Calculated properties

## Heusler Pd2TiIn
HSE06 results
spin moment of Ti: 0.60 μB

## TiBr2 (titanium dibromide) (P-3m1, trigonal)
BLYP results
remark: it relaxed far from the starting structure
spin moment of Ti: 1.49 μB

## Ge3 Ti5 (P63/mcm, hexagonal)
rev-vdW-DF2 results
spin moment of Ti: 0.00 μB

## Ga1 Ti2 (P63/mmc, hexagonal)
r2SCAN results
spin moment of Ti: 1.05 μB

## half-Heusler TiCoSn
RPBE results
spin moment of Ti: 0.30 μB
spin moment of Co: 0.36 μB

## Fe1 Ti1 (Pm-3m, cubic)
revPBE+D3 results
spin moment of Ti: 0.00 μB
spin moment of Fe: 0.00 μB

## B2 TiCo (Pm-3m, cubic)
optB88-vdW results
spin moment of Ti: 0.03 μB
spin moment of Co: 0.82 μB

## TiOBr (Pmmn)
BEEF-vdW results
spin moment of Ti: 0.68 μB

## TiNiSb (F-43m)
PBEsol results
spin moment of Ti: 0.00 μB

## CdI2-type titanium dichloride (P-3m1, trigonal)
B3LYP results
remark: it relaxed far from the starting structure
spin moment of Ti: 1.57 μB